Simulation summary

According to HSE06-D3(BJ)//r²SCAN+rVV10, MoO2Cl2 adsorbed on a full inhibitor layer of hexafluoroacetylacetone (enol) (bound by Hhfac + NH2* → C5HO2F6* + NH3; 1.7 per nm²), less one molecule per cell, on amorphous Si3N4, surface groups: 4.3 NH2/nm² + 4.3 NH/nm² (1.16 nm² cell) (remark: not checked against measurements; one patch of a glass that a learned potential made; the slab has a lower form) has a ΔE_ads for the molecularly adsorbed state (negative = stable) of -1.37 eV.
At the ωB97M-V//r²SCAN+rVV10 level, tricarbonyl(trimethylenemethane)ruthenium adsorbed on model SiOCH: methylated a-SiO2, 2.8 Si-CH3 nm⁻², 1.4 OH nm⁻² (1.45 nm² cell) (remark: not checked against measurements; one patch of a glass that a learned potential made; the slab may have a lower form) shows a ΔE_ads for the molecularly adsorbed state (negative = stable) of -0.64 eV.
At the optB88-vdW//r²SCAN+rVV10 level, TaCl5 adsorbed on a full inhibitor layer of (dimethylamino)trimethylsilane (bound by SiMe3(NMe2) → SiC5H14N* + ½ H2; 2.0 per nm²) on clean W(110) (1.48 nm² cell) (remark: not checked against measurements; it binds more strongly between the inhibitors) shows a ΔE_ads for the molecularly adsorbed state (negative = stable) of -0.83 eV.
At the r²SCAN+rVV10 level, (cyclopentadienyl)tris(dimethylamido)hafnium adsorbed on H-terminated Ru(0001) with one H atom in every fcc hollow (1.01 nm² cell) (remark: not checked against measurements; a lower, reacted state exists) shows a ΔE_ads for the molecularly adsorbed state (negative = stable) of -1.04 eV.